| compound | symmetry | system | method | remark | result |
|---|---|---|---|---|---|
| the reaction CH2C(CH)N* → CH2CCH* + N* on Al/Cu-terminated θ-CuAl2(101) | - | - | optB88-vdW//rev-vdW-DF2 | the same calculation in rev-vdW-DF2 missed its lab check; the surface itself rearranges | ETS − EIS, with the adsorbed reactant as initial state 0.92 eV |
| ordered Hf0.5Zr0.5O2 | Pc | Ta(Hf)–Al(Hf), polar orthorhombic phase, Hf and Zr in alternate (001) planes, charge -1, spin 1/2, about C1 symmetry, nucleus: Al with 6 O at 1.89 to 2.12 Å, part of the defect, 3.75 Å from the atom with the most spin | HSE06 | the isotropic part lacks core polarization | ²⁷Al isotropic hyperfine coupling constant 0.16 MHz; ²⁷Al anisotropic hyperfine constant b (A∥ = a + 2b) 0.37 MHz |
| terminal O atom attached to only one Si near the a-SiO2/monolayer MoS2 heterointerface | - | 1.1 Å into the amorphous SiO2 from interface 1 | HISS | one site in one model; includes a wider rearrangement of the stack; the defect moves or rebonds away from this site; the same calculation in HSE06 missed its lab check | (+1/-1) charge transition level above the VBM of monolayer MoS2 0.21 eV |
| monoclinic ZrO2 | P21/c | point defect C(O), on the O site with 3 Zr neighbours at a mean 2.09 Å, net spin 0 μB at charge +4 and 1 μB at charge +3 | HISS + one-dimensional multiphonon theory with HSE06 coupling | it has rearranged away from the named sites; from an extrapolated curve; other routes probably dominate; such values missed their lab check badly, and real capture can be far faster | direct multiphonon electron capture cross-section at 300 K, charge state +4 1.4e-18 cm² |
| wurtzite AlN | - | point defect Ni(Al), charge -2, spin 1/2, about Cs symmetry | PBEsol on HSE06 geometries | - | combined contribution of all aluminum atoms to the net spin magnetisation 0.00 electrons; combined contribution of all nitrogen atoms to the net spin magnetisation 0.12 electrons; combined contribution of all nickel atoms to the net spin magnetisation 0.88 electrons |
| ZrO2:(Sc,Cl) in the polar Pca2₁ phase, 3.12% cation-site Sc and 1.56% anion-site Cl | - | stress-free, one quasi-random Zr31ScO63Cl cell, uniform polarization reversal through the tetragonal structure | LDA | not checked against measurements | energy barrier to polarisation reversal, ΔEb 49.2 meV per formula unit; relative energy of the reversed state (initial state = 0, dopants not redistributed) 9.2 meV per formula unit; Psp (half the switching charge along c) 55.7 μC cm⁻² |
| initially bare TiN(100), then modified (N replaced by 3 F: 5.6 per nm²) | - | recoil ejection of TiF from the surface, kick along the outward normal to the group TiF as a whole, which has 1 Ti-N and 3 Ti-F bonds to the surface and whose Ti lies 0.74 Å below the highest atom, 0.71 nm² cell at 0 K | r²SCAN | not checked against measurements | E_removal (neutral TiF to infinite separation, unrelaxed) 8.45 eV |
| reaction Ni(Me-amd)2* + H* → Ni(Me-amd)* + HMe-amd* on Ni(111) | - | HMe-amd: N,N'-dimethylacetamidine, Me-amd: N,N'-dimethylacetamidinate | RPBE//rev-vdW-DF2 | the saddle is only one stage's, and another may be higher; DFT didn't follow the whole path | activation energy relative to the separately adsorbed reactants 1.07 eV |
| interstitial H near the interface of SiO2 on relaxed Si0.75Ge0.25(001) | - | 0.2 Å into the Si0.75Ge0.25 from interface 1, bonded to 2 Si at charge +1, bonded to 1 Si at charge -1 | HSE06 | one site in one model; its depth differs with its charge; this method missed its lab check | U_eff = E(q+1) + E(q−1) − 2E(q) at q = 0 -0.44 eV |
| OH/H-terminated Si0.5Ge0.5(100) (OH on Si and H on Ge of each dimer, alternating sides along the row) | - | S atom (in F4S, which has no bond to the surface; bonded to 4 F) of reacted SF6 (split into F4S (with no bond to the surface) and 2 × F (on Si)), coverage 0.82 per nm² | r2SCAN ΔSCF on r2SCAN+rVV10 geometries | its lab check passed, but had no case like this; one random arrangement of the alloy; other products may be lower; less sure, as electrons probably drifted into a level that the hole pulls down; a charge-transfer final state, so the main line may lie higher | S 2p3/2 core ionization energy (relative to the vacuum level of the surface with no adsorbate, calibrated using one experimental peak) 173.52 eV |
| intermediate of the gas-phase silylation Ir(hfac)(CO)2 + Si2H6 → Ir(SiH3)(CO)2 + SiH3OC(CF3)(CHC(CF3)(O)) | - | singlet, whose only reacting bonds are the old Ir-O and the new Ir-Si; hfac: hexafluoroacetylacetonate | PW6B95-D3(BJ)//ωB97X-D3(BJ) | not checked against measurements | ΔH(298 K) relative to separated reactants -62.0 kJ/mol |
| beta-Ga2O3 | C2/m | Fe on Ga's site next to Li on Ga's site, charge -1, spin 2, on the Ga site with 4 O at a mean 1.84 Å and the Ga site with 6 O at a mean 2.00 Å, about C1 symmetry, nucleus: O with 2 Ga at 1.86 to 1.94 Å and 1 Fe at 1.95 Å, 1.95 Å from the atom with the most spin | r2SCAN on HSE06 geometries | in a test radical the isotropic part was over 25% off the all-electron value | isotropic ¹⁷O HFCC -19.6 MHz; anisotropic part b of the ¹⁷O hyperfine interaction (A∥ = a_iso + 2b) -2.85 MHz |